DFT results

DFT-PBEsol gives the band of the Al-O stretch of OH bonded to two Al and Zn (one mode per cell) at the reacting site after the step O-SiMe3* + ZnEt2 → O-ZnEt* + SiMe3Et (earlier: SiMe3(NMe2) binds at O-H and loses NMe2 as HNMe2) on hydroxylated α-Al2O3(0001), with 15.3 bridging OH per nm² (1.4 nm² cell) (remark: not checked against measurements; another conformer than in r2SCAN+rVV10; the product may have lower forms; less sure, as it couples to atoms that were held; rough, from few k-points) an IR intensity per cell summed over both in-plane directions of 91 km/mol.
LAK with a full core hole on r2SCAN geometries gives an O atom (neighbours Ga at 1.78 Å (which has 4 O), In at 2.04 Å (5 O), In at 2.13 Å (5 O)) in amorphous In-Ga-Zn oxide (In:Ga:Zn = 1:3:2) (defect-free, quenched sample 8, 1 eV broadening, energy scale calibrated to ZnO's measured peak) (remark: not checked against measurements; a learned potential made the glass) an O K-edge absorption intensity at the top of peak 1 of 3 (as a cross section) of 0.80 Mb, an oxygen K-edge photoabsorption cross section at peak 2 of 3 of 0.78 Mb and an O K-edge NEXAFS cross section at the 3rd of 3 maxima of 1.00 Mb.